[PET-OMat-S (machine-learned potential)] Cu13 Pd2 (P-1, #2), +3% biaxial strain in the (001) plane: energy relative to the unstrained cell = 9.650 meV/atom, mean in-plane stress, positive in tension = 3.800 GPa
[MACE-MPA-0 (machine-learned potential)] Ga1 N2 Ni1 Zr4 (P-6m2, #187), +1.5% biaxial strain in the (0001) plane, other dimensions held: energy relative to the unstrained cell = 7.185 meV/atom, mean in-plane stress, positive in tension = 4.827 GPa